Calculated properties

formula	space group	system	method	remark	result
SrCuAs	P6_3/mmc	-	r2SCAN	-	square root of the c-axis mean-square displacement (MSD) of Sr at 298 K 0.091 Å; u_rms,⊥c(Sr, 298 K) 0.091 Å; square root of the c-axis mean-square displacement (MSD) of Cu at 298 K 0.104 Å; u_rms,⊥c(Cu, 298 K) 0.092 Å; square root of the c-axis mean-square displacement (MSD) of As at 298 K 0.101 Å; u_rms,⊥c(As, 298 K) 0.076 Å
Ca2BN2H	Pnma	conduction electrons	r2SCAN+SOC	-	maximum power factor divided by relaxation time at 300 K 10 ×10¹⁰ W/(m K² s); maximum power factor divided by relaxation time at 600 K 24 ×10¹⁰ W/(m K² s); maximum power factor divided by relaxation time at 900 K 34 ×10¹⁰ W/(m K² s)
BaMo3O10	P2_1/c	-	r2SCAN	-	Fröhlich coupling constant α for electrons 4.70; conduction-band polaron binding energy 238 meV; average LO phonon energy 50 meV
LaF3	P6_3/mmc	conduction electrons	r2SCAN+SOC	The electrons are so heavy that they may hop rather than move in bands, which the calculation assumes	thermoelectric power at 300 K and a carrier density of 1e+18 cm⁻³ -861 uV/K; thermoelectric power at 300 K and a carrier density of 1e+19 cm⁻³ -662 uV/K; thermoelectric power at 300 K and a carrier density of 1e+20 cm⁻³ -464 uV/K; thermoelectric power at 300 K and a carrier density of 1e+21 cm⁻³ -267 uV/K